compound & space group & method & remark & result \\
\hline
GaSe containing 10^18.3 Cd atoms/cm³, grown at 900 °C and anion richness 1 (0 = anion-poor, 1 = anion-rich) & - & our DFT code (r²SCAN) & - & log₁₀ of the free-hole density n$_{h}$ in cm⁻³ 17.70; decimal logarithm of the compensation charge density in cm⁻³ 14.59; thermodynamic supersaturation 0.105 eV \\
Nb1 P1 Se1(011) surface & Immm, No. 71 & PBE & - & work function 5.2 eV \\
slab of platinum on rhenium on ruthenium (0001) subjected to −1 percent strain at 170 °C & - & VASP (RPBE) & - & d-band center relative to the Fermi level -2.77 eV; min. ΔE$_{ex}$ with the 2nd layer 0.99 eV; adsorption energy of CO -0.904 eV; metal–CO stretching wavenumber at the top site 448 cm⁻¹; vibrational frequency of the C–O stretch of CO on the atop site 2070 cm⁻¹ \\
K2 Nb2 O9 Rb6 & P$\bar{1}$, No. 2 & LDA & - & formation energy per atom -2.2 eV per atom \\
Au1 Ca2 Si1(111) surface & Amm2, No. 38 & r2SCAN & - & surface energy per unit area 0.8 J m⁻² \\
aluminum-doped zinc-blende SiC (N_Al = 10^18.05 cm⁻³, T$_{growth}$ = 1600 °C, anion share = 1) & - & VASP (PBEsol with hybrid band edges) & in holes, at the solubility limit & log₁₀ of the upper limit on doping in cm⁻³ 19.35 \\
Co1 Dy1 Mg1 Ni3(10$\bar{1}$1) surface & R3m, No. 160 & BEEF-vdW, on RPBE's structures & - & N adsorption energy (BEEF-vdW) -0.61 eV \\
Br2 Cs1 F1 & P4/mmm, No. 123 & DD-r²SCANH with spin-orbit coupling & - & offset of the lowest direct gap above the band gap computed with DD-r²SCANH 0.00 eV \\
F–Si–CH$_{2}$–Si(O)(O)–F dimer under +1% strain & - & PBE & - & strain and steric energy 0.44 eV per dimer; ionisation energy I 5.22 eV \\
K2NiF4-type Ba$_{2}$RuO$_{4}$ & - & r²SCAN+rVV10 & the magnetic order is undecided & magnetic moment per atom 0.3 μ_B/atom \\
Cd1 Cl4 Li2 & Imma, No. 74 & r2SCAN & - & theoretical density 2.95 g/cc; E$_{compound}$ − E$_{competing}$ phases -1 meV atom⁻¹; E$_{coh}$ 3.12 eV per atom \\
F6 Mg1 Pb1(01$\bar{1}$2) surface & R$\bar{3}$, No. 148 & r2SCAN & - & ΔE$_{ads}$(CO) with the XC functional of this run -0.51 eV \\
MgO: MgO with 1 B, 1 O and 2 H added, and 2 Mg removed, in charge state −1, structure f8a0fe & - & our DFT code (PBEsol) & - & ΔE vs. initial structure -6.81 eV \\
Ba1 O2 Sr1 & R$\bar{3}$m, No. 166 & r2SCAN & - & ⟨γ⟩_Wulff 0.47 J m⁻²; Wulff area ratio A$_{hkl}$/A$_{total}$ for the dominant form 100 %; degree of flatness of the equilibrium particle shape 1; elongation of the equilibrium crystal habit 1.01; Wulff crystal sphericity 0.81; 5 nm particle formation energy -2.760 eV per atom \\
cubic yttrium oxyfluoride & F$\bar{4}$3m, No. 216 & r2SCAN & - & G-modulus 74 GPa; Young's modulus of elasticity 192 GPa \\
Ac1 B2 C2 Th1 & C2/m, No. 12 & r2SCAN & - & E$_{compound}$ − E$_{competing}$ phases 37 meV atom⁻¹; density of states at the Fermi level 0.31 per eV per atom \\